First-principles data

crystal  symmetry  theory  mean distance from Zr to its 6 nearest neighbours [Å]
HfZrNb<sub>3</sub>MoN<sub>6</sub>  Amm2  r²SCAN  2.267
Zr2Ti3C4N  Immm  r²SCAN  2.258